Computed values

LiCaAs, (001) slab, with a thickness of about 8 Å; SOGGA; calculated smallest direct gap 0.741 eV
SnTaNbO6 (Cm, monoclinic); DFT-PBEsol; calculated smallest direct gap 2.260 eV
AuBiO2, (001) slab, ca. 12 Å thick, in the ordered crystal's own setting; DFT-HSE06; calculated smallest direct gap 2.721 eV
Cs2KI3, (11-20) slab, thickness ≈ 10 Å, indexed as {110} in the underlying cubic cell, Tl substituted for the outermost Cs; HSEsol; calculated smallest direct gap 3.932 eV
(010)-oriented ZnWO4 surface (P21/c, monoclinic), 11.7 Å thin film; HISS; calculated smallest direct gap 4.656 eV
(100)-oriented CdHgZnS3 surface (P21, monoclinic), 18.1 Å thin film; DFT-PBEsol; calculated smallest direct gap 1.174 eV
(101)-oriented RbSrCl2Br surface (P4/mbm, tetragonal), 9.4 Å thin film; DFT-PBEsol; calculated smallest direct gap 4.282 eV
(010)-oriented Ca2SiO4 surface (C2/c, monoclinic), 11.0 Å thin film; HISS; calculated smallest direct gap 5.974 eV